DFT results

## TiMo2GaC2 (P63/mmc), on the lattice of TiMo2AlC2
DFT-LDA results
DOS within ~0.4 eV of EF: 0.445 states/eV per atom

## Cd6S3SeTe2 (C2/m)
DFT (PBEsol) results
DOS within ~0.4 eV of EF: 0.216 states/eV per atom

## Ni9PtMn2 (P-3m1)
AM05 results
DOS within ~0.4 eV of EF: 1.315 states/eV per atom
electron spin polarization in an energy window around EF: -21.56 %
maximum local spin moment: 3.339 Bohr magnetons

## PtMn3As (P-4m2)
r2SCAN meta-GGA results
DOS within ~0.4 eV of EF: 0.407 states/eV per atom
maximum local spin moment: 4.190 Bohr magnetons

## NiCu2Y6Mg3 (Cmmm), (010) plane strained biaxially by -1%
r2SCAN meta-GGA results
DOS within ~0.4 eV of EF: 0.704 states/eV per atom
strain energy: 1.211 meV atom⁻¹
average in-plane stress (σxx + σyy)/2 (tensile > 0): -0.797 GPa

## AlZr2C (R3m)
rev-vdW-DF2 results
DOS within ~0.4 eV of EF: 0.481 states/eV per atom

## BiSb5As3Se3 (Cm)
DFT (PBEsol) results
remark: doubtful: the cells may differ in a second way, such as a distortion that only some of them made, so their differences needn't come from the stated change
DOS within ~0.4 eV of EF: 0.482 states/eV per atom
max. Γ phonon freq. (computed cell): 157.5 cm⁻¹

## Al6NiCo3Ti2 (I4mm), 3 GPa
DFT (PBEsol) results
DOS within ~0.4 eV of EF: 0.623 states/eV per atom

## BiAu4Sr4Sb3 (P-43m)
r2SCAN+SOC results
DOS within ~0.4 eV of EF: 0.118 states/eV per atom

## Ru2SrSiGe (I4mm)
r2SCAN+D3(BJ) results
DOS within ~0.4 eV of EF: 0.403 states/eV per atom
ΔE_mix vs. I4/mmm SrRu2Ge2 and I4/mmm SrRu2Si2: -4.337 meV atom⁻¹

## Zr3Ge2Sn (P3m1)
HSE06 hybrid DFT results
DOS within ~0.4 eV of EF: 0.498 states/eV per atom

## InSbSe2Te (Cm)
rVV10 results
DOS within ~0.4 eV of EF: 0.104 states/eV per atom

## Zr8SeS3 (Imm2)
HSEsol results
DOS within ~0.4 eV of EF: 0.360 states/eV per atom
ΔE_mix vs. P63/mmc Zr2S and P63/mmc Zr2Se: 6.364 meV atom⁻¹

## B6AlP5As2 (R3m)
r2SCAN meta-GGA results
DOS within ~0.4 eV of EF: 0.118 states/eV per atom

## In3SbS2 (Fmmm)
HISS+SOC results
DOS within ~0.4 eV of EF: 0.254 states/eV per atom

## Sn3Cd5Se8 (R-3m)
DFT (PBEsol) results
DOS within ~0.4 eV of EF: 0.152 states/eV per atom

## Co6TiZr2Sc3 (Cmmm), (001) plane strained biaxially by +2.4%
r2SCAN meta-GGA results
remark: doubtful
DOS within ~0.4 eV of EF: 0.427 states/eV per atom
electron spin polarization in an energy window around EF: 46.09 %
maximum local spin moment: 1.338 Bohr magnetons
strain energy: 13.94 meV atom⁻¹
average in-plane stress (σxx + σyy)/2 (tensile > 0): 5.774 GPa

## ZnAlCu2Mg8 (P422), uniaxial strain ∥ [001]: +1%, transverse dimensions constant
r2SCAN meta-GGA results
DOS within ~0.4 eV of EF: 0.341 states/eV per atom
strain energy: 0.685 meV atom⁻¹
stress along the uniaxial loading direction (positive for tension): 1.109 GPa

## PdTa5 (Cmmm)
DFT (PBEsol) results
DOS within ~0.4 eV of EF: 0.898 states/eV per atom

## Cu2CdO3 (Pmmn)
HSE06 hybrid DFT results
DOS within ~0.4 eV of EF: 0.204 states/eV per atom

## TaRhCoMn (I-4m2)
DFT (PBEsol) results
DOS within ~0.4 eV of EF: 1.031 states/eV per atom
VRH shear modulus G: 102.2 GPa
aggregate Young's modulus Y (VRH): 265.9 GPa
max. Γ phonon freq. (computed cell): 240.1 cm⁻¹
maximum local spin moment: 2.198 Bohr magnetons
Poisson's ratio νH in the Hill approximation: 0.301

## Sc6Zn2Al3In (I4mm)
DFT (PBEsol) results
DOS within ~0.4 eV of EF: 0.606 states/eV per atom
VRH shear modulus G: 45.91 GPa
aggregate Young's modulus Y (VRH): 116.0 GPa
max. Γ phonon freq. (computed cell): 321.3 cm⁻¹
ΔE_mix vs. P4/mmm Sc3ZnAl2 and P4/mmm Sc3ZnIn2: 7.225 meV atom⁻¹
Poisson's ratio νH in the Hill approximation: 0.263

## Yb6NbO12 (R-3), on the lattice of Y6NbO12
HSE06 hybrid DFT results
DOS within ~0.4 eV of EF: 0.598 states/eV per atom

## WFeV2 (P4/mmm)
r2SCAN meta-GGA results
DOS within ~0.4 eV of EF: 0.725 states/eV per atom
max. Γ phonon freq. (computed cell): 337.5 cm⁻¹

## Pd6In3HfGa2 (Cmmm)
DFT (PBEsol) results
DOS within ~0.4 eV of EF: 0.342 states/eV per atom
VRH shear modulus G: 34.44 GPa
aggregate Young's modulus Y (VRH): 95.81 GPa
max. Γ phonon freq. (computed cell): 195.3 cm⁻¹
ΔE_mix vs. P4/mmm Pd2InHf and P4/mmm Pd2InGa: -19.73 meV atom⁻¹
Poisson's ratio νH in the Hill approximation: 0.391

## Pt3Ru6NbTa2 (C2/m), 8 GPa
DFT (PBEsol) results
DOS within ~0.4 eV of EF: 0.701 states/eV per atom

## TiSi (Fm-3m)
DFT (PBEsol) results
DOS within ~0.4 eV of EF: 0.362 states/eV per atom
max. Γ phonon freq. (computed cell): 410.8 cm⁻¹

## PtAg2Au (P4/mmm)
LAK results
DOS within ~0.4 eV of EF: 0.300 states/eV per atom

## Bi3Y3La3Te2Se (Cm), 3 GPa
HISS results
DOS within ~0.4 eV of EF: 0.361 states/eV per atom

## ZrHf3Ge4Sb4 (I4mm), 3 GPa
DFT (PBEsol) results
DOS within ~0.4 eV of EF: 0.329 states/eV per atom

## Al4Cu4Mo3V (I4mm), 16 GPa
r2SCAN+SOC results
DOS within ~0.4 eV of EF: 0.445 states/eV per atom

## Sn2CuCo (P-3m1)
SOGGA results
DOS within ~0.4 eV of EF: 0.638 states/eV per atom